formula	symmetry	method	remark	volume deformation potential aV of the smallest direct HSE06 gap [eV]
Ho3ScO6	Ia-3, No. 206	HSE06 under pressure (with r2SCAN+rVV10's cells and pressures)	4f levels left out	-2.87